[PBEsol] Ga3P2Sb (11-20) surface (P3m1, trigonal), 8.0 Å film: mean distance to the closest neighbouring atom = 2.386 angstrom, slab thickness d between the centres of the outermost atoms = 7.234 angstrom, shortest interatomic distance = 2.318 angstrom
[PBEsol] PbBi, slab cut parallel to the (110) plane, about 12 Å thick ({100} on the underlying cubic axes), with In for the outermost Pb: mean distance to the closest neighbouring atom = 3.346 angstrom, thickness excluding van der Waals radii = 9.834 angstrom, nearest-neighbour distance from a substitution site to the rest of the slab = 3.452 angstrom
[PBEsol] CaSi, slab cut parallel to the (001) plane, about 10 Å thick, with Sc for the outermost Ca: mean distance to the closest neighbouring atom = 2.677 angstrom, thickness excluding van der Waals radii = 7.939 angstrom, nearest-neighbour distance from a substitution site to the rest of the slab = 2.825 angstrom
[rev-vdW-DF2] CdMnCl4 (C2/m, monoclinic), ultrathin sheet, 2 layers: mean distance to the closest neighbouring atom = 2.559 angstrom, thickness excluding van der Waals radii = 8.740 angstrom, mean interlayer distance = 5.857 angstrom
[PBE] Cd2AsBr (11-20) surface (P3m1, trigonal), 9.0 Å film: mean distance to the closest neighbouring atom = 2.631 angstrom, slab thickness d between the centres of the outermost atoms = 7.791 angstrom, shortest interatomic distance = 2.549 angstrom
[PBE] InGaAsSb (R3m), (11-20) surface, 4.4 Å film: mean distance to the closest neighbouring atom = 2.559 angstrom, slab thickness d between the centres of the outermost atoms = 3.184 angstrom, shortest interatomic distance = 2.439 angstrom
[PBE] Fe2CoNi (110) surface (P4/mmm, tetragonal), 8.2 Å film: mean distance to the closest neighbouring atom = 2.406 angstrom, slab thickness d between the centres of the outermost atoms = 6.371 angstrom, shortest interatomic distance = 2.381 angstrom
[r²SCAN+D3(BJ)] ordered InSe0.5S0.5 (Cm, monoclinic), ultrathin sheet, 1 layer: mean distance to the closest neighbouring atom = 2.574 angstrom, thickness excluding van der Waals radii = 3.245 angstrom, lattice parameter a = 3.968 angstrom, unit-cell parameter b = 11.02 angstrom